Within RPBE, the SiH4/TaC(100) adsorption system with a bare substrate (molecular adsorption, coverage 0.78 nm⁻²) is found to have a shortest bond from adsorbate Si to surface C of 1.85 Å.

the reaction Rh(CH2CHCH2)3* + O* → Rh(CH2CHCH2)2* + CH2CHCH2O* on Rh(111) was studied in harmonic transition-state theory on rev-vdW-DF2 (remark: this method missed its lab check on barriers; a lower path, on which other bonds change too, may exist; only an estimate, as no saddle converged), where its log10 of the site-normalized forward rate constant in s⁻¹ at unit coverages, 200 °C equals 10.5, its log10 of the site-normalized forward rate constant in s⁻¹ at unit coverages, 300 °C equals 10.9, its log10 of the site-normalized forward rate constant in s⁻¹ at unit coverages, 400 °C equals 11.1 and its common logarithm of the rate constant of the back reaction in s⁻¹ per site, at 300 °C and unit coverages equals -4.6.

a single Cu atom adsorbed on a pseudomorphic Ni bilayer on Co(0001) was studied in RPBE (remark: not checked against measurements; the added element's arrangement is assumed), where its E_d (hopping, easiest direction) equals 0.059 eV.

N on Si's site next to S on Si's site in diamond cubic Si [Fd-3m] (charge +1, atom: N with 3 Si at 1.83 to 1.84 Å, part of the defect) was studied in HSE06 ΔSCF on r2SCAN geometries (remark: such values missed their lab check; one k-point can split like atoms by about 0.3 eV), where its N 1s core-level shift with respect to N_Si in the -1 charge state equals 0.82 eV.

The reaction SiH2(g) + H* → SiH3* (insertion in a surface bond) at a surface Ge atom on Ge(111):H (lateral cell area of 1.25 nm²) was studied in rev-vdW-DF2//r2SCAN+rVV10 (remark: not checked against measurements; a structure isn't fully relaxed), where its reaction energy from separated reactants to product equals -2.88 eV.

A H–vacancy defect pair (H_i–v_Si) in α-quartz silicon dioxide [P3_221, No. 154] (charge -1, atom: Si with 4 O at 1.56 to 1.66 Å, 2.8 Å from the defect) was studied in r2SCAN, where its ground-state q_Bader(Si) equals 3.20 e and its Bader charge difference Δq of Si (defective minus pristine crystal) equals -0.03 e.

Within r2SCAN on HSE06 geometries, F on C's site next to a vacancy of Si in 4H-SiC [P63mc] (4H polytype, charge +1, spin 1, on the hexagonal site of Si and the quasi-cubic site of C, about Cs symmetry, nucleus: F with 2 Si at 1.88 Å, part of the defect, 3.27 Å from the atom with the most spin) is found to have a local spin population from Voronoi analysis of 0.003 electrons.

Within DD-RSH-CAM, Ce substituting for In (Ce_In) in c-indium sesquioxide (at the 24d position, 6 × O at ⟨d⟩ = 2.19 Å) is found to have a nearest-neighbor Ce-O distance (charge state +1) of 2.17 Å and a Ce displacement from the ideal lattice site, charge state +1 of 0.02 Å.

A Zn atom (bonded to 4 O; 3.36 Å from the defect) at an O vacancy holding two H (charge 0; as two H on metals; the missing O was bonded to 1 Ga and 3 Zn; nearest metals Zn at 2.0 Å, Zn at 2.1 Å, Ga at 2.6 Å, Zn at 2.8 Å and Zn at 3.3 Å) in amorphous 1:3:6 indium-gallium-zinc oxide was studied in r2SCAN (remark: such values missed their lab check; a learned potential made the glass), where its ⁶⁷Zn quadrupole coupling constant (C_Q) equals -42.5 MHz and its electric field gradient asymmetry parameter equals 0.71.

Methoxo(methyl)bis(methylcyclopentadienyl)hafnium adsorbed on a full inhibitor layer of (dimethylamino)trimethylsilane (bound by SiMe3(NMe2) → SiC5H14N* + ½ H2; 1.9 per nm²) on clean Ru(0001) (1.57 nm² surface unit cell, gas-phase pressure of 10 Pa) was studied in transition-state theory on optB88-vdW//r2SCAN+rVV10 (remark: not checked against measurements; with estimated vibrations), where its lg θ_eq for molecular adsorption at 250 °C, with no reactions considered equals -7.6.

The reaction Hf(acac)* + F* + Hacac(g) → Hf(acac)2* + HF(g) at a top Hf atom (originally bonded to 6 F) on (100) facet of HfF4 (A = 1.52 nm² per surface cell) was studied in ωB97M-V//r2SCAN+rVV10 (remark: not checked against measurements; a state may be metastable), where its reaction energy of ligand uptake equals -0.30 eV.

A Ge dangling bond (backed by two Si and one Ge) (charge 0; spin moment 1 μB; 1.4 Å into the Si0.5Ge0.5 from the interface; nearest its centre are Ge at 0.0 Å, Si at 2.4 Å and Si at 2.4 Å) in a stack of SiO2 on the (001) surface of relaxed Si0.5Ge0.5 was studied in PBEsol on HSE06 geometries (remark: atoms' shifts narrowly missed their lab check; one small model of the interface; the alloy is an ordered stand-in), where its initial-state contribution to the defect-induced Ge 2p binding-energy shift of an atom 0.0 Å from the defect's center equals 0.07 eV, its initial-state contribution to the defect-induced Si 2p binding-energy shift ΔE_B of an individual atom 2.4 Å from the defect center (algebraically lower of 2 distinct shifts at that distance) equals -0.01 eV, its defect-induced initial-state Si 2p binding-energy shift for one atom 2.4 Å from the defect center (higher-valued of 2 site types at that distance) equals 0.06 eV, its initial-state contribution to the defect-induced Ge 2p binding-energy shift of an atom 2.4 Å from the defect's center equals 0.04 eV, its change in O 1s binding energy on introducing the defect (initial-state model, 2-atom average at 3.1 Å from the defect centre) equals 0.01 eV and its initial-state contribution to the defect-induced Ge 2p binding-energy shift of an atom 3.4 Å from the defect's center equals 0.04 eV.

5-ML WSe2 with AbA/BcB/AbA/BaB/AbA interlayer registry (registry given bottom first, anions in caps) was studied in r2SCAN+rVV10 (remark: not checked against measurements), where its energy of the valence band top at the Gamma point measured from the vacuum level above equals -5.052 eV, its layer-resolved VBM weight (layer 1, numbered bottom to top) equals 8 %, its layer-resolved VBM weight (layer 2, numbered bottom to top) equals 35 %, its layer-resolved VBM weight (layer 3, numbered bottom to top) equals 36 %, its layer-resolved VBM weight (layer 4, numbered bottom to top) equals 18 % and its layer-resolved VBM weight (layer 5, numbered bottom to top) equals 3 %.

the reaction Ti(CH3)Cl3* → Ti(CH3)Cl2* + Cl* on Si-terminated C49-TiSi2(021) (axes a < c < b) was studied in r2SCAN+rVV10//rev-vdW-DF2 (remark: this method puts whole depositions too far uphill; the surface itself rearranges), where its reaction energy at infinite separation of the adsorbed species equals -1.61 eV.

the second transition state in the aqueous cleavage of the Si-O bond of Si(OSi(OH)3)2F-OSi(OH)3 (a cluster model of SiO2) by F⁻ (3 further explicit waters, etchant at 1 mol/L, associative path; at this point: Si-O breaks) was studied in ωB97M-V/SMD//B3LYP-D4, where its Si–O(leaving group) Wiberg bond index equals 0.21, its charge of the central Si in Knizia's intrinsic atomic orbital scheme equals 2.02 e and its leaving-oxygen IAO charge equals -1.02 e.

Within RPBE, Al on Ru's site paired with one Ru vacancy in Ru2Al3 [I4/mmm] (remark: the same calculation in r2SCAN missed its lab check on diffusion in compounds; uses lower magnetic states in which it wasn't relaxed) is found to have an effective defect formation energy in the stoichiometric compound at 300 °C of 3.34 eV.

interstitial hydrogen near the Si4O5N2/Si(001) heterointerface (d = 1.3 Å into Si from interface 1, 1-fold Si coordination for q = +1, 1-fold for q = -1) was studied in TASK (remark: one site in one model; shallow levels aren't counted; includes a wider rearrangement of the stack; its depth differs with its charge), where its stable charge state q for E_F = E_V (Si) equals 1 e and its defect charge state with the Fermi level at the Si conduction band edge equals -1 e.

Within r2SCAN + dilute-defect thermodynamics, Al3Ti [I4/mmm] (0.2 at.% excess Al, D022 structure) (remark: this method missed its lab check on diffusion in compounds; a lower path may exist) is found to have an effective activation energy for divacancy-mediated diffusion along the c axis at 300 °C (formation + migration) of 5.13 eV.

Within PBEsol on r2SCAN+rVV10 geometries, a SrTiO3/CaZrO3 superlattice (perovskite structure, (111) orientation) (1 and 1 cation planes in turn, stress-free, space group Pc, pseudocubic axes a ≤ b ≤ c) (remark: this method missed its lab check) is found to have an ε_∞,aa of 5.36, an ε^∞_bb of 5.38 and an optical dielectric constant along the c axis of 5.38.

Within DD-PBE0 on HSE06 geometries, a H–F defect pair (H_i–F_O) in monoclinic zirconium oxide (charge +1, spin 1/2, on the O site with 3 Zr at a mean 2.09 Å, about C1 symmetry, nucleus: Zr with 7 O at 2.08 to 2.25 Å, 3.25 Å from the atom with the most spin) (remark: hardly checked against measurements for such a metal; this charge is never the stable one; the orbital term is left out, and may be large; the isotropic part lacks core polarization) is found to have an anisotropic component (A∥ − A_iso)/2 of the ⁹¹Zr hyperfine tensor of -5.09 MHz.

Within a collision-limit estimate on ωB97M(2)//PBE0-D3(BJ), the gas-phase reaction GeH3F → GeH2F + H (remark: not checked against measurements) is found to have an upper-limit estimate of log10(k_∞ / s⁻¹) at T = 200 °C of -22.0, an upper-limit estimate of log10(k_∞ / s⁻¹) at T = 300 °C of -15.1 and an upper-limit estimate of log10(k_∞ / s⁻¹) at T = 400 °C of -10.3.

Within CCSD(T)//PBE0-D3(BJ), the gas-phase reaction [BH2(NEt2)]2 → 2 BH2(NEt2) (remark: not checked against measurements) is found to have a dissociation enthalpy ΔH at 298 K of 87.8 kJ/mol.

Within B3LYP-D4/C-PCM, the second transition state in the aqueous cleavage of the Si-O bond of Si(OSiH3)2(OH)-OSiH3 (a cluster model of SiO2) by acetic acid (3 further explicit waters, etchant at 1 mol/L, associative path; at this point: H transfer) is found to have a Si-O bond distance (bond to the leaving group) of 1.809 Å and a modulus of the imaginary frequency ω_i of 517 1/cm.

Within PBE0-D3(BJ)//ωB97X-D3(BJ), I⁻ production by DEA to gas-phase SbH2I with SbH2 as the neutral fragment (remark: not checked against measurements) is found to have a thermochemical threshold at 0 K of -0.81 eV.

an N vacancy near the interface of Si3N4 on polar GaN surfaces (in GaN, 3.9 Å from interface 1 (GaN (0001), Ga face, against Si3N4), 4 Ga neighbours) was studied in HSE06 (remark: one site in one model), where its net spin magnetic moment in charge state -1 equals 0.00 μ_B and its R_min(Ga-Ga) across the vacancy (charge -1) equals 2.66 Å.

An O atom (bonded to 2 In and 1 Zn; 2.88 Å from the defect) at interstitial H (charge -1; as H on metal; nearest metals In at 1.8 Å, In at 2.9 Å, Zn at 3.3 Å, In at 3.4 Å and Zn at 3.5 Å) in InGaZnO4 (amorphous, low density, 5.24 g/cm³) was studied in r2SCAN (remark: such values missed their lab check; a learned potential made the glass; usually not the lowest form at this charge), where its NQCC C_Q for ¹⁷O equals 4.16 MHz and its electric field gradient asymmetry parameter equals 0.53.

gaseous MgHCl⁻ (doublet, anion of: chlorohydridomagnesium) was studied in ωB97X-D3(BJ), where its Mg partial atomic charge (Hirshfeld) equals -0.15 e, its H partial atomic charge (Hirshfeld) equals -0.32 e, its Cl partial atomic charge (Hirshfeld) equals -0.53 e, its spin population (Hirshfeld) of the magnesium atom equals 0.87, its spin population (Hirshfeld) of the hydrogen atom equals 0.08 and its spin population (Hirshfeld) of the chlorine atom equals 0.05.

the ionization equilibrium C2H3N3 ⇌ H⁺ + C2H2N3⁻ (aqueous) (ligand, in any protonation state: 1,2,3-triazole) was studied in PBE0-D3(BJ)/SMD//B3LYP-D4 with no outer waters and a literature proton hydration energy (remark: the same calculation in ωB97M-V/SMD missed its lab check; the method's mean absolute error on like measurements is 3.8 log units), where its ionisation constant pKa at 25 °C equals 14.7.

Within r2SCAN + Landauer transport, the Σ59 (7-13)[11-2] symmetric tilt grain boundary in CsCl-type RuAl (remark: this method missed its lab check on pure metals' clean boundaries) is found to have a spin-resolved specific resistance (spin up) of 2.15 fΩ m² and a spin-down specific resistance of 2.37 fΩ m².

The reaction P-O + NH3 → P-NH2 + H-O of one molecule with one P-O bond in borophosphosilicate glass with a 3:2:14 molar ratio of boron to phosphorus to silicon (model composition Si28B6P4O75) (at a 1.58 Å scissile bond chosen as representative, where the attacked phosphorus has 4 O ligands and the leaving oxygen binds 1 B and 1 P at 140° to the bond) was studied in PBE0-D3(BJ) on r2SCAN+rVV10 geometries (remark: the same calculation in r2SCAN+rVV10 missed its lab check on reaction energies; the glass is a bond-switching model; other bonds change too), where its reaction energy relative to the gas-phase molecule and the pristine glass (negative = exothermic) equals -0.16 eV.

gaseous CH2ClBr (name: bromochloromethane) was studied in ωB97M-V//ωB97X-D3(BJ) (remark: not checked against measurements), where its adiabatic electron affinity EA_ad (anion fragments into a weakly bound complex) equals 0.90 eV.

Within r2SCAN, solute Mo atoms in titanium (Ti) [P6_3/mmc, No. 194] (remark: this method missed its lab check on differences between solutes; this route is in doubt) is found to have an equilibrium E_a for diffusion via vacancies, from the ground-state site of 2.58 eV.